{"formula": "Pd on H-terminated diamond(110)", "xc": "r2SCAN with HSE06 band edges", "remark": "this method failed its lab check", "electron barrier [eV]": 4.84, "hole barrier [eV]": 0.46}
{"formula": "film of chalcopyrite MgGeP2(110) on tetragonal CuGaSe2(110)", "xc": "r2SCAN+rVV10 with dielectric-dependent hybrid r2SCAN band edges", "remark": "not checked against measurements", "valence offset (film less substrate) [eV]": -0.52, "conduction offset (film less substrate) [eV]": 0.43}
{"formula": "4H-SiC(000-1)/Tb interface", "xc": "r2SCAN with HSE06 band edges", "remark": "this method failed its lab check; 4f levels left out", "electron barrier [eV]": 2.20, "hole barrier [eV]": 0.94, "lab value": "Tb on SiC (3C): Schottky barrier for electrons 0.35 eV (n-type, as-deposited contact)"}
{"formula": "film of cubic ZnGa2O4(110) on cuprite Cu2O(110)", "xc": "r2SCAN+rVV10 with HSE06 band edges", "valence offset (film less substrate) [eV]": -3.19, "conduction offset (film less substrate) [eV]": -0.73}
{"formula": "BAs(001)/Ir interface", "xc": "r2SCAN with HSE06 band edges", "remark": "this method failed a lab check: a barrier's change between two contacts on one III–V crystal; this method failed a lab check: a barrier's change between two nitrides or other such compounds on Si or Ge", "electron barrier [eV]": 1.24, "hole barrier [eV]": 0.52}
{"formula": "N-terminated diamond(100)/CoSi2 interface", "xc": "r2SCAN meta-GGA", "interface energy [J/m²]": 3.12}
{"formula": "film of cubic RbI(110) on orthorhombic Ag2GeO3(011)", "xc": "r2SCAN+rVV10 with HSE06 band edges", "valence offset (film less substrate) [eV]": -0.68, "conduction offset (film less substrate) [eV]": 2.69}
{"formula": "crystalline TiWC2 on amorphous HfO2 with 7 O/nm² between them", "xc": "r2SCAN with HSE06 band edges", "remark": "a learned potential made the glass; doubtful", "hole barrier [eV]": 3.946}
{"formula": "film of marcasite-type OsSb2(110) on zinc-blende AlSb(110)", "xc": "r2SCAN+rVV10 with HSE06 band edges", "valence offset (film less substrate) [eV]": -0.29, "conduction offset (film less substrate) [eV]": -0.96}
{"formula": "crystalline Hf3AlC4 on amorphous Al2O3 with 2 O/nm² between them", "xc": "r2SCAN meta-GGA", "remark": "a learned potential made the glass", "work function of the parted electrode [eV]": 4.464, "unrelaxed work of separation [J/m²]": 3.262}
{"formula": "C40-type TaSi2(10−11)–Au(111) interface", "xc": "r2SCAN+rVV10", "work of separation [J/m²]": 2.81, "work of adhesion (at most twice the metal's surface energy) [J/m²]": 2.45, "contact angle [degrees]": 0, "spacing [Å]": 1.65}
{"formula": "β-AlGaO3/β-Al0.5In0.5GaO3 on β-Ga2O3(001)", "xc": "a dielectric-dependent hybrid+SOC", "electron barrier from the first layer into the second [eV]": -0.924, "calculated first layer's gap [eV]": 6.044, "calculated second layer's gap [eV]": 4.815}
{"formula": "Si(100)/V3Ir interface", "xc": "r2SCAN with HSE06 band edges", "remark": "this method failed its lab check", "electron barrier [eV]": 0.58, "hole barrier [eV]": 0.53}
{"formula": "hexagonal Ti(0001) grown on orthorhombic Si2N2O(110)", "xc": "r2SCAN+rVV10", "shortest distance across [Å]": 1.99, "interface dipole [eV]": 0.46}
{"formula": "Pmmn RuB2(100) on Fm-3m Mg2Ge(111)", "xc": "r2SCAN+rVV10", "remark": "this method failed a lab check: work of separation", "work of separation [J/m²]": 1.80}
{"formula": "a-Zn0.6Zr0.4O0.85N0.37 deposited on InGaAs2", "xc": "r2SCAN meta-GGA", "remark": "a learned potential made the glass; this method failed its lab check", "insulator density [g/cm³]": 5.339, "insulator's optical permittivity": 4.975}
{"formula": "Y substituting for Ti at the Ti5Si3(10-11)/Si(001) interface", "case": "2D concentration of 1.69×10¹⁴ atoms per cm²", "xc": "HSE06 hybrid DFT", "remark": "an idealized interface; the same calculation in r2SCAN failed its lab check", "shift of the electron barrier (doped less clean) [eV]": -0.05}
{"formula": "MoSeS on MoTeSe", "xc": "HSE06 with r2SCAN's spin-orbit shift", "calculated lower sheet's gap [eV]": 1.592, "calculated upper sheet's gap [eV]": 1.938}
{"formula": "Au with Na in solid solution", "xc": "r2SCAN meta-GGA", "slope of the stacking-fault energy [mJ/m² per at.%]": -0.760, "stacking-fault energy of the pure metal [mJ/m²]": 32.428, "volume added per dissolved atom [Å³]": 1.019}
{"formula": "Cmce LaOS(110) on Pnma CuSbS2(001)", "xc": "r2SCAN+rVV10 with HSE06 band edges", "valence offset (film less substrate) [eV]": 0.01, "conduction offset (film less substrate) [eV]": 0.88}
{"formula": "Ta3La gate electrode on a-HfSiO4", "xc": "r2SCAN meta-GGA", "remark": "a learned potential made the glass; this method failed a lab check: effective work function on HfO₂", "effective work function [eV]": 3.724}
{"formula": "Ag3Mo gate electrode on a-HfO2", "xc": "r2SCAN with HSE06 band edges", "remark": "a learned potential made the glass; doubtful", "hole barrier [eV]": 3.848}
{"formula": "crystalline Tc3Nb gate electrode on a-HfSiO4", "xc": "r2SCAN with HSE06 band edges", "remark": "a learned potential made the glass; doubtful", "hole barrier [eV]": 4.091}
{"formula": "SiGe(100)/CaSi interface", "xc": "r2SCAN meta-GGA", "interface energy [J/m²]": 0.46}